Calculated properties

reaction Ru(cymene)(chd)* → Ru(chd)* + cymene* on Ru(0001) precovered with 5.0 O per nm², 1.59 nm² cell, chd: 1,3-cyclohexadiene, cymene: p-cymene / r2SCAN+rVV10//rev-vdW-DF2 (remark: the same calculation in rev-vdW-DF2 missed its lab check on clean surfaces' barriers; DFT didn't follow the whole path) / barrier height from the adsorbed reactant to the transition state 0.76 eV
cyclo[CH2CH2CH2CH2CH2]_ads → cyclo[CH2CH2CH2CH2CH]_ads + H_ads at the rhodium (100) surface / optB88-vdW//rev-vdW-DF2 (remark: the same calculation in rev-vdW-DF2 missed its lab check) / barrier height from the adsorbed reactant to the transition state 0.55 eV / Ea,app (from the gas-phase reactant) -0.20 eV
RuCl2(CO)3* → RuCl2(CO)2* + CO* on Al/RuAl(100) (Al-terminated substrate, 14.9 added Al/nm²), 1.07 nm² cell / RPBE//rev-vdW-DF2 (remark: it may split as it lands; the layer is metastable; only an estimate, as no saddle converged; further bonds break past the saddle) / barrier height from the adsorbed reactant to the transition state 0.73 eV
elementary step CH3CH2I* → CH3CHI* + H* on PF3-covered Mo(110) with 3.6 preadsorbed PF3 per nm², 1.12 nm² cell / optB88-vdW//rev-vdW-DF2 (remark: the same calculation in rev-vdW-DF2 missed its lab check on clean surfaces' barriers; the path may rise further; only an estimate, as no saddle converged; further bonds break past the saddle; the top lies below the separated reactants or products) / barrier height from the adsorbed reactant to the transition state 0.73 eV / reverse reaction barrier with respect to separately adsorbed products -1.05 eV